Calculated properties

Crystal & System & Functional & Remark & Smallest-magnitude principal component of A(²⁷Al) [MHz] & Intermediate-magnitude principal component of A(²⁷Al) [MHz] & Largest-magnitude principal value of the ²⁷Al hyperfine tensor [MHz] \\
\hline
w-AlN & pair made of a vacant Al site and Sc substituting for Al, charge -2, spin 1/2, about C1 symmetry, nucleus: Al with 4 N at 1.86 to 1.89 Å, 1.89 Å from the atom with the most spin & HSE06 & the isotropic part lacks core polarization & -23.1 & -26.7 & -27.2 \\